First-principles data

| crystal | space group | functional | result |
|---|---|---|---|
| ordered Ga₀.₈Al₀.₂Sb | R3m | r²SCAN+rVV10 | ab-plane hole mass 0.28 m_e; c-axis hole effective mass 0.37 m_e |
| Ca₃SnBr₈ | R3̄m | r²SCAN+rVV10 | ab-plane hole mass 1.3 m_e; c-axis hole effective mass 3.0 m_e |
| TlIn₂PuI₆ | R3 | r²SCAN+rVV10 | ab-plane hole mass 1.1 m_e; c-axis hole effective mass 4.8 m_e |
| Rb₃AgTe₂ | R3̄c | r²SCAN+rVV10 | ab-plane hole mass 18 m_e; c-axis hole effective mass 4.1 m_e |
| ZnSiAsP | Cc | DFT-r2SCAN | hole mass 13° off the bc-plane normal 0.20 m_e; hole effective mass along the b axis 0.47 m_e; hole effective mass m_h* at 13° from [001] 0.79 m_e |
| Sm₃MgAlS₇ | P6₃ | DFT-r2SCAN | ab-plane hole mass 0.95 m_e; c-axis hole effective mass 1.6 m_e |
| C₁₀H₆N₂S₃ | P2₁ | r²SCAN+rVV10 | hole effective mass along the a axis 1.4 m_e |
| TmCd2SbO6 | R3 | DFT-r2SCAN | ab-plane hole mass 3.1 m_e; c-axis hole effective mass 4.0 m_e |
| BiCrAsO₆ | C2 | r²SCAN+U | effective mass of holes at an angle of 19° to [101] 0.76 m_e; effective mass of holes at an angle of 18° to [101̄] 1.4 m_e; hole effective mass along the b axis 2.0 m_e |
| Ba₂ZnZrS₅ | Cmc2₁ | r²SCAN+rVV10 | hole effective mass along the a axis 1.1 m_e; c-axis hole effective mass 1.4 m_e; hole effective mass along the b axis 2.3 m_e |
| Cs₂LiInCl₆ | R3̄m | r²SCAN+rVV10 | ab-plane hole mass 3.1 m_e; c-axis hole effective mass 7.9 m_e |
| Li2RaMg(PO4)2 | P-3 | DFT-r2SCAN | ab-plane hole mass 3.5 m_e; c-axis hole effective mass 4.1 m_e |